{"formula": "bare (0001) face of ruthenium", "case": "benzaldehyde adsorbed, 1.01 nm² cell", "xc": "rev-vdW-DF2//r²SCAN+rVV10", "remark": "this method missed its lab check on desorption", "molecular ΔE_ads (negative for binding) [eV]": -3.34}
{"formula": "amorphous SiO2 with 4.1 OH per nm²", "case": "reaction O-H* + GaCl3 → O-GaCl2* + HCl, 1.45 nm² cell, gas at 10 Pa", "xc": "transition-state theory on HSE06-D3(BJ)//r²SCAN+rVV10", "remark": "r2SCAN+rVV10 missed its lab check on sticking probabilities; one patch of a glass that a learned potential made; the reference surface relaxed to a lower form; the slab has a lower form", "log10 of the reverse rate constant in s⁻¹ at 250 °C": 12.2, "log10 γ (γ = reaction probability per collision) at 250 °C": -0.5}
{"formula": "the gas-phase dissociative electron attachment e⁻ + Ga(allyl)2 → Ga(allyl)⁻ (rearranged) + allyl", "xc": "r²SCAN-D4//ωB97X-D3(BJ)", "remark": "not checked against measurements", "reaction threshold energy from thermochemistry at 0 K [eV]": 0.39}
{"formula": "monoclinic HfO2(010) between W(110) electrodes with 5.6 more O per nm²", "case": "O atom (bonded to 3 Hf at 2.06 to 2.15 Å; 4.6 Å into the monoclinic HfO2(010) from the electrode's outer plane) in a stack", "xc": "r²SCAN", "remark": "one small model of the interface", "ground-state atoms-in-molecules (AIM) charge on O [e]": -1.35, "number of electrons gained by the core-ionized atom in bands within ~1 eV of EF": 0.00}
{"formula": "Si", "sg": "No. 227", "case": "in tension along [111], other stresses relaxed", "xc": "r²SCAN", "ε_trans along [1-10] at ε_axial = +1% [%]": -0.2, "ε_trans along [1-10] at ε_axial = +2.5% [%]": -0.4, "ε_trans along [1-10] at ε_axial = +5% [%]": -0.7, "ε_trans along [1-10] at ε_axial = +7.5% [%]": -1.0, "ε_trans along [1-10] at ε_axial = +10% [%]": -1.2, "ε_trans along [1-10] at ε_axial = +12.5% [%]": -1.4}
{"formula": "HNMe2 adsorbed on bare cubic TaN(100), distorted", "case": "coverage 0.65 per nm², intact", "xc": "r²SCAN+rVV10", "remark": "this method missed its lab check; the thin slab distorts; the surface is metastable, as it has a lower form", "E_ads (negative for stable adsorption) [eV]": -1.60}
{"formula": "single Cu impurity in phosphosilicate glass at 1 P : 8 Si", "case": "charge -1, Fermi level at mid-gap, mean over cells' lowest sites", "xc": "HSE06 on r²SCAN geometries", "remark": "not checked against measurements; the glass is a bond-switching model", "solution energy (atomic Cu reference) [eV]": -0.08}
{"formula": "normal Hf-O bond near the interface of a-HfO2 on a-InGa3Zn2O8", "case": "3.0 Å into the amorphous HfO2 from interface 1, total charge 0, reaction: Hf-O + H2O → Hf-OH + H-O", "xc": "HISS", "remark": "one path at one site in one model; an end point may not be fully relaxed; may include a change elsewhere in the stack; the products have a lower arrangement; not checked against measurements", "energy change from the isolated neutral site and gaseous H2O to the final state [eV]": 0.39}
{"formula": "single Rh adatom on Rh(111) with 25% of the surface-layer atoms replaced by Ti", "xc": "r²SCAN+rVV10", "remark": "not checked against measurements; the program warned about an electronic state; the slab's magnetism may be an artefact; the added element's arrangement is assumed", "minimum activation energy for surface diffusion by hopping [eV]": 0.495}
{"formula": "an isolated pair of neutral Ca and Sr atoms", "case": "lowest electronic state found, relative to the separate atoms", "xc": "scalar-relativistic LDA", "remark": "not checked against measurements", "interatomic potential at 3.25 Å [eV]": 0.329, "interatomic potential at 3.5 Å [eV]": -0.025, "interatomic potential at 3.75 Å [eV]": -0.207, "interatomic potential at 4 Å [eV]": -0.283}
{"formula": "free pair of neutral strontium and hafnium atoms", "case": "lowest electronic state found, relative to the separate atoms", "xc": "scalar-relativistic LDA", "remark": "not checked against measurements", "interatomic potential at 0.8 Å [eV]": 561.3, "interatomic potential at 0.9 Å [eV]": 347.3, "interatomic potential at 1 Å [eV]": 219.3}
{"formula": "RuSb", "sg": "No. 62", "case": "(101) top surface, current in that plane and perpendicular to [010], single crystal with fully diffuse surfaces", "xc": "r²SCAN + a Boltzmann size-effect model", "remark": "not checked against measurements; its bulk resistivity comes from a calculation that missed its lab check", "film resistivity ρ at t = 5 nm, T = 295 K [μΩ cm]": 91.5, "film resistivity ρ at t = 10 nm, T = 295 K [μΩ cm]": 86.8, "film resistivity ρ at t = 20 nm, T = 295 K [μΩ cm]": 84.6}